DFT (LDA) predicts that Bi substituting for S (site 1 of 4) in NbMoS4 in Cm (1 in 24) has a density of states within about 0.4 eV of the Fermi level of 0.416 states/eV per atom.

DFT (LDA) predicts that CuS2 in Pa-3 has a density of states within about 0.4 eV of the Fermi level of 0.494 states/eV per atom.

DFT-PBEsol gives a Ga-on-In substitution (GaIn) in In2Ca in P63/mmc (25% Ga-doped, under -2.4% (0001) epitaxial strain) a density of states within about 0.4 eV of the Fermi level of 0.178 states/eV per atom.

DFT-PBE gives an Al-on-Si substitution (AlSi) in Cr3Si in Pm-3n (1 in every 8 substituted) a density of states within about 0.4 eV of the Fermi level of 0.708 states/eV per atom.

rev-vdW-DF2 gives a neutral W monovacancy (VW) (next to 8 W) in W4Nb in I4/mmm (cell size N_atoms = 25) a density of states within about 0.4 eV of the Fermi level of 0.592 states/eV per atom.

DFT (r2SCAN) gives a neutral In monovacancy (VIn) in InBP2 in R3m (cell size N_atoms = 28) a density of states within about 0.4 eV of the Fermi level of 0.151 states/eV per atom.

LAK predicts that W substituting for Nb (site 1 of 2) in NbSiC2 in P3m1 (1 in 8) has a density of states within about 0.4 eV of the Fermi level of 0.288 states/eV per atom.

DFT-PBE predicts that a Sc-on-Ti substitution (ScTi) in hexagonal TiB2 (1 in every 8 substituted) has a density of states within about 0.4 eV of the Fermi level of 0.131 states/eV per atom.

DFT-PBE gives a neutral Te vacancy (next to 3 Mo) in TaMoTe4 in P-6m2 (24-atom cell) a density of states within about 0.4 eV of the Fermi level of 0.555 states/eV per atom.

DFT (LDA) gives a neutral N monovacancy (VN) in WTaN2 in Imm2 (cell size N_atoms = 32) a density of states within about 0.4 eV of the Fermi level of 0.315 states/eV per atom.

DFT (r2SCAN) gives a B-on-Al substitution (BAl) in L10 AlTi (B doping level: 25%) a density of states within about 0.4 eV of the Fermi level of 0.723 states/eV per atom.

optB88-vdW predicts that a S-on-Se substitution (SSe) (site 1 of 2) in Ti3Se2Te4 in P3m1 (1 in every 8 substituted) has a density of states within about 0.4 eV of the Fermi level of 0.448 states/eV per atom.

DFT (LDA) gives NiPt5VHfSi8 in Pm a density of states within about 0.4 eV of the Fermi level of 0.440 states/eV per atom.

DFT-PBE predicts that Ni3CoGe2Si2 in Pm has a density of states within about 0.4 eV of the Fermi level of 0.338 states/eV per atom.

r2SCAN+D3(BJ) predicts that a Sc-on-Mo substitution (ScMo) in Mo2WNbS8 in P-6m2 (1 in every 8 substituted) (remark: doubtful: the cell isn't fully relaxed) has a density of states within about 0.4 eV of the Fermi level of 0.305 states/eV per atom.

DFT-PBE gives Co2Cu2AsSb in P4mm a density of states within about 0.4 eV of the Fermi level of 0.702 states/eV per atom, a spin polarisation near the Fermi level of 7.06 % and a largest spin moment on one atom of 0.241 μB.

DFT (r2SCAN) gives a Ni-on-Al substitution (NiAl) in Al2Rh in Fm-3m (1 in every 16 substituted) (remark: doubtful) a density of states within about 0.4 eV of the Fermi level of 0.466 states/eV per atom.

DFT-PBEsol predicts that a Si-on-As substitution (SiAs) in Cu2AuAsS4 in P-42m (1 in every 4 substituted) (remark: doubtful) has a density of states within about 0.4 eV of the Fermi level of 0.430 states/eV per atom.

MS2 gives a Cu-on-Fe substitution (CuFe) (site 1 of 2) in NiCoFe2B4 in Pm (Cu doping level: 25%) (remark: doubtful) a density of states within about 0.4 eV of the Fermi level of 0.361 states/eV per atom, a spin polarisation near the Fermi level of -1.28 %, a net spin moment of the cell of 2.09 μB and a largest spin moment on one atom of 1.066 μB.

DFT (r2SCAN) gives a Bi-on-Sn substitution (BiSn) in SnGa in I-4m2 (1 in every 16 substituted) a density of states within about 0.4 eV of the Fermi level of 0.473 states/eV per atom.

DFT-PBE gives an O-on-N substitution (ON) (next to 6 Hf) in Zr2Hf2N3 in R3m (1 in every 12 substituted) (remark: doubtful) a density of states within about 0.4 eV of the Fermi level of 0.405 states/eV per atom.

DFT-PBE predicts that a P-on-O substitution (PO) in Cu3InO2 in R-3m (1 in every 8 substituted) has a density of states within about 0.4 eV of the Fermi level of 0.148 states/eV per atom.

PW91 gives neutral interstitial O (O_i) in Hf3CN2 in I4/mmm (cell size N_atoms = 30) a density of states within about 0.4 eV of the Fermi level of 0.209 states/eV per atom.

r2SCAN+SOC predicts that Ti6CN5 in P-1 has a density of states within about 0.4 eV of the Fermi level of 0.381 states/eV per atom.

DFT (LDA) gives neutral interstitial H (H_i) in Sc7Mg in P-6m2 (cell size N_atoms = 24) a density of states within about 0.4 eV of the Fermi level of 1.597 states/eV per atom.

GFN1-xTB (tight binding) predicts that a freestanding sheet of NbSe2 (at an in-plane biaxial strain of +0.5%) has a density of states within about 0.4 eV of the Fermi level of 1.059 states/eV per atom.

vdW-DF-cx gives neutral Li on the Fe site (LiFe) in FeLi3N2 in C2/c (cell size N_atoms = 24) a density of states within about 0.4 eV of the Fermi level of 0.339 states/eV per atom, a spin polarisation near the Fermi level of 12.94 %, a net spin moment of the cell of 5.708 μB and a largest spin moment on one atom of 1.678 μB.

DFT (r2SCAN) predicts that MoTe2 in Pa-3 has a density of states within about 0.4 eV of the Fermi level of 0.273 states/eV per atom, a spin polarisation near the Fermi level of -84.59 % and a largest spin moment on one atom of 1.915 μB.

DFT-PBE gives a Nb-on-Ta substitution (NbTa) in hexagonal TaB2 (+0.75% biaxial strain in the (0001) plane, 1/8 doping) a density of states within about 0.4 eV of the Fermi level of 0.322 states/eV per atom.

DFT (r2SCAN) gives a Ga-on-Si substitution (GaSi) in C54 TiSi2 (Ga doping level: 25%) a density of states within about 0.4 eV of the Fermi level of 0.473 states/eV per atom.

DFT (LDA) gives a neutral O interstitial in Rb2SbCl6 in Fm-3m (36-atom cell) a density of states within about 0.4 eV of the Fermi level of 0.174 states/eV per atom.

revPBE predicts that MoNiSi in F-43m has a density of states within about 0.4 eV of the Fermi level of 1.075 states/eV per atom, a spin polarisation near the Fermi level of 13.09 % and a largest spin moment on one atom of 0.874 μB.